Calculated properties

clean p(2×2)-reconstructed Ge(100) surface with asymmetric dimers, reaction PCl3 → PCl2* + Cl*, 1.28 nm² slab cell, gas phase at 10 Pa; transition-state theory on HSE06-D3(BJ)//r2SCAN+rVV10 (remark: r2SCAN+rVV10 missed its lab check on sticking probabilities; a lower path may exist); Arrhenius activation energy of the reaction from the adsorbed state (250 °C): 0.41 eV; log10 of the rate constant of the reaction from the adsorbed state in s⁻¹ (250 °C): 9.0; log10 of the reverse rate constant in s⁻¹ (250 °C): -4.0; log10 of the forward rate per site in s⁻¹, ignoring the reverse reaction (250 °C): 4.3
HfSiO4 (I41/amd), vacancy of Hf next to a vacancy of O, charge -3, spin 1/2, about Cs symmetry, nucleus: O with 1 Si at 1.58 Å and 1 Hf at 1.97 Å, 3.5 Å from the atom with the most spin, mean of 2 alike; r2SCAN on HSE06 geometries; quadrupole coupling eQVzz/h of ¹⁷O: -3.49 MHz; net spin on the atom (in its Voronoi cell): 0.015 electrons
amorphous mixed oxide of indium, gallium and zinc in the atomic proportions 10:1:1, O atom (bonded to 4 In; 2.92 Å from the defect) at interstitial H (charge -1; as a hydroxyl; nearest metals In at 2.6 Å, In at 2.7 Å, In at 2.7 Å, In at 2.8 Å and In at 2.9 Å); HSE06 on r2SCAN geometries (remark: such values missed their lab check; a learned potential made the glass; it may ionize in a larger cell; metals trap two of the electrons, and in HSE06 such forms are almost never as stable as charge +1); quadrupole coupling C_Q of ¹⁷O: 1.39 MHz
bare amorphous InGaZnO<sub>4</sub> substrate, Zn atom (bonded to 2 C, and to O and Zn of the surface) of intact adsorbed ZnMe2, surface coverage 0.86 nm⁻²; HSE06 ΔSCF on r2SCAN+rVV10 geometries (remark: not checked against measurements; one small patch, and a learned potential made the glass; at best metastable, as a reacted form is lower); core-level Zn 2p3/2 binding-energy shift (relative to Zn bonded to 2 C in gaseous ZnMe2): -0.56 eV
gaseous Mn(Me-amd)2, Me-amd: N,N'-dimethylacetamidinato; PBE0-D3(BJ); dipole moment: 0.01 D; HOMO energy: -5.26 eV; calculated HOMO-LUMO gap: 4.85 eV; zero-point energy: 685.8 kJ/mol; standard entropy at 298 K: 592 J/(mol K); harmonic wavenumber of the strongest infrared band: 1589 cm-1
dissociation of adsorbed SiHOH into adsorbed OH and SiH on the Si-terminated Mo<sub>5</sub>Si<sub>3</sub>(110) surface; RPBE//rev-vdW-DF2 (remark: not checked against measurements); reaction energy (each species adsorbed separately): 0.23 eV
atomic oxygen adsorbed on the Rh(111) surface at a cyclopentadienyl precoverage of 1.9 nm⁻², slab area 1.57 × 10⁻¹⁴ cm² per cell; RPBE//rev-vdW-DF2 (remark: the same calculation in rev-vdW-DF2 missed its lab check on clean surfaces; the clean surface's cell may differ in width); change in adsorption energy from the clean surface (positive if weaker): 0.06 eV
CH<sub>2</sub>NH<sub>2</sub>* → CH<sub>2</sub>* + NH<sub>2</sub>* on Si-terminated C54-TiSi<sub>2</sub>(111); harmonic transition-state theory on rev-vdW-DF2 (remark: this method missed its lab check on barriers); log10 of the forward rate constant in s⁻¹ (200 °C): 1.8; log10 of the forward rate constant in s⁻¹ (300 °C): 3.8; log10 of the forward rate constant in s⁻¹ (400 °C): 5.3; log10 of the backward rate constant in s⁻¹ (300 °C, per site at unit coverages): -1.8
alpha-quartz SiO<sub>2</sub> (P3<sub>2</sub>21), C<sub>O</sub>–P<sub>Si</sub> center, charge 0, spin 1/2, about C1 symmetry, nucleus: C with 1 P at 1.64 Å and 1 Si at 1.77 Å, part of the defect and with the most spin; PBEsol on HSE06 geometries; isotropic ¹³C hyperfine coupling a: 49.3 MHz; axial ¹³C hyperfine coupling b (A∥ = a + 2b): 62.6 MHz; net spin on the atom (in its Voronoi cell): 0.752 electrons
non-crystalline In-Ga oxide of metal composition In:Ga = 3:1, In atom (bonded to 6 O and 1 H; to 6 O without the defect; 2.00 Å from the defect) at interstitial H (charge -1; as H on metal; nearest metals In at 1.8 Å, In at 2.0 Å, Ga at 2.8 Å, In at 3.0 Å and Ga at 3.1 Å); LAK on r2SCAN geometries (remark: such values missed their lab check, which had only other elements; a learned potential made the glass; usually not the lowest form at this charge); quadrupole coupling C_Q of ¹¹⁵In: -247 MHz
HfZrO4 (Pc), La on Zr's site, polar orthorhombic phase, Hf and Zr in alternate (001) planes, charge +2, spin 3/2, about C1 symmetry, nucleus: O with 1 Hf at 2.09 Å, 1 O at 2.09 Å, 1 Zr at 2.14 Å and 1 La at 2.32 Å, 5.2 Å from the atom with the most spin; DFT-HSE06 (remark: a lower, rearranged state exists; the ground state is unsure; the defect's images may have set the spin's place); isotropic ¹⁷O hyperfine coupling a: -19.7 MHz; axial ¹⁷O hyperfine coupling b (A∥ = a + 2b): -29.0 MHz; quadrupole coupling eQVzz/h of ¹⁷O: -9.07 MHz; field-gradient asymmetry η: 0.37; net spin on the atom (in its Voronoi cell): 0.532 electrons; net s spin on the atom (in its PAW sphere): 0.011 electrons
Si(001)–SiO<sub>2</sub> interface model 2, O atom (bonded to 2 Si at 1.61 to 1.62 Å with an angle of 136°; 2.1 Å from the defect's centre; 0.3 Å into the Si from the interface) at a regular Si-Si bond with added Cl (charge +1; 1.5 Å into the Si from the interface) in a stack; r2SCAN ΔSCF on HSE06 geometries (remark: atoms' shifts narrowly missed their lab check; one small model of the interface; the named bond stays whole, and another breaks; includes this model's interface dipole); core-level O 1s binding-energy shift (relative to the mean line inside the amorphous SiO2 without the defect): -0.24 eV
bare Ru(0001) slab, reaction C4H9S* + H2O → BuSH + OH* at a full inhibitor layer of butanethiol (bound by BuSH → C4H9S* + ½ H2; 5.7 per nm²), 1.57 nm² slab cell, gas phase at 10 Pa; transition-state theory on rev-vdW-DF2//r2SCAN+rVV10 (remark: r2SCAN+rVV10 missed its lab check on layers' densities and losses); Arrhenius activation energy of desorption of the gaseous product (250 °C): 1.00 eV; log10 of the rate constant of desorption of the gaseous product in s⁻¹ (250 °C): 9.7
antipolar orthorhombic (Pbca) ZrO2 with Y on 6.25% of the cation sites and compensating vacancies on 1.56% of the O sites, with the dopants filling adjacent cation planes in turn, normal to the polar phase's c axis, no applied stress or strain, modeled with a Zr<sub>30</sub>Y<sub>2</sub>O<sub>63</sub> cell; DFT-PBEsol (remark: not checked against measurements); energy relative to the polar Pca21 phase: -10.0 meV per formula unit
one niobium atom on an unsupported 1H-phase WS<sub>2</sub> monolayer with one sulfur vacancy on the upper side; RPBE on r2SCAN+rVV10 geometries (remark: the same calculation in r2SCAN+rVV10 missed its lab check); binding energy (at its deepest site, against the free atom, positive if bound): 4.56 eV; energy relative to the free atom (at the transition state for passing through): -0.24 eV; energy relative to an adatom on the pristine sheet (at its deepest site): -2.96 eV; energy relative to an adatom on the pristine sheet (at the transition state for passing through): 1.36 eV
β-Si<sub>3</sub>N<sub>4</sub>(0001) with 6.0 NH<sub>2</sub> and 6.0 NH per nm², after replacing 2.0 NH<sub>2</sub> per nm² by F, reaction NH2(surface) + 1/2 F2(g) → F(surface) + 1/2 N2(g) + H2(g), periodic surface cell, 1.50 nm² in area; r2SCAN+rVV10 (remark: not checked against measurements); mean reaction energy (from zero up to this coverage): -2.90 eV